Simulation summary

La<sub>2</sub>GeI<sub>2</sub> [P-3m1]
functional: r²SCAN+rVV10
mean Bader basin volume (La): 24.2 Å³
mean Bader basin volume (Ge): 38.3 Å³
mean Bader basin volume (I): 50.2 Å³

Ba<sub>4</sub>PtAg<sub>3</sub> [Pmm2]
functional: r²SCAN
mean Bader basin volume (Ba): 32.0 Å³
mean Bader basin volume (Pt): 37.2 Å³
mean Bader basin volume (Ag): 36.6 Å³

BaSr4Zn2 [Cmmm]
functional: r²SCAN
mean Bader basin volume (Ba): 41.6 Å³
mean Bader basin volume (Sr): 34.1 Å³
mean Bader basin volume (Zn): 49.7 Å³

BaNiRuAs2 [I-4m2]
functional: r²SCAN
mean Bader basin volume (Ba): 26.2 Å³
mean Bader basin volume (Ni): 13.2 Å³
mean Bader basin volume (Ru): 18.3 Å³
mean Bader basin volume (As): 22.9 Å³

AgCoS<sub>2</sub> [R3m]
functional: r²SCAN
mean Bader basin volume (Ag): 20.0 Å³
mean Bader basin volume (Co): 9.0 Å³
mean Bader basin volume (S): 18.2 Å³

AgZn<sub>5</sub>Al<sub>4</sub> [C2/m]
functional: r²SCAN
mean Bader basin volume (Ag): 20.4 Å³
mean Bader basin volume (Zn): 16.2 Å³
mean Bader basin volume (Al): 13.2 Å³

Zr2Cu4GaAl [P-3m1]
functional: r²SCAN
mean Bader basin volume (Zr): 14.3 Å³
mean Bader basin volume (Cu): 16.5 Å³
mean Bader basin volume (Ga): 16.6 Å³
mean Bader basin volume (Al): 10.4 Å³

Sc5TiCu6 [Immm]
functional: r²SCAN
mean Bader basin volume (Sc): 11.6 Å³
mean Bader basin volume (Ti): 11.2 Å³
mean Bader basin volume (Cu): 21.4 Å³

potassium dimolybdate (K<sub>2</sub>Mo<sub>2</sub>O<sub>7</sub>) [P-1]
functional: r²SCAN
mean Bader basin volume (K): 19.6 Å³
mean Bader basin volume (Mo): 9.9 Å³
mean Bader basin volume (O): 16.6 Å³

dicesium plutonium hexachloride (Cs<sub>2</sub>PuCl<sub>6</sub>) [P-3m1]
functional: r²SCAN+U
mean Bader basin volume (Cs): 38.6 Å³
mean Bader basin volume (Pu): 17.9 Å³
mean Bader basin volume (Cl): 33.7 Å³

Sr<sub>2</sub>Se<sub>3</sub> [C2/c]
functional: r²SCAN+rVV10
mean Bader basin volume (Sr): 19.4 Å³
mean Bader basin volume (Se): 34.0 Å³

Zr2IrSi [Amm2]
functional: r²SCAN
mean Bader basin volume (Zr): 14.1 Å³
mean Bader basin volume (Ir): 25.4 Å³
mean Bader basin volume (Si): 20.5 Å³

NaB<sub>6</sub>C<sub>6</sub>N<sub>12</sub>H<sub>30</sub>I [R-3]
functional: r²SCAN+rVV10
mean Bader basin volume (Na): 8.2 Å³
mean Bader basin volume (B): 2.7 Å³
mean Bader basin volume (C): 12.0 Å³
mean Bader basin volume (N): 17.5 Å³
mean Bader basin volume (H): 6.5 Å³
mean Bader basin volume (I): 53.6 Å³

Cs<sub>3</sub>K<sub>3</sub>CaBr<sub>8</sub> [R-3m]
functional: r²SCAN+rVV10
mean Bader basin volume (Cs): 39.4 Å³
mean Bader basin volume (K): 22.3 Å³
mean Bader basin volume (Ca): 14.0 Å³
mean Bader basin volume (Br): 45.3 Å³

LaMn3Ti4O12 [Im-3]
functional: r²SCAN+U
mean Bader basin volume (La): 16.3 Å³
mean Bader basin volume (Mn): 10.5 Å³
mean Bader basin volume (Ti): 6.9 Å³
mean Bader basin volume (O): 11.9 Å³

FeTi<sub>4</sub>(PO<sub>4</sub>)<sub>6</sub> [C2]
functional: r²SCAN+U
mean Bader basin volume (Fe): 11.1 Å³
mean Bader basin volume (Ti): 6.7 Å³
mean Bader basin volume (P): 2.8 Å³
mean Bader basin volume (O): 15.7 Å³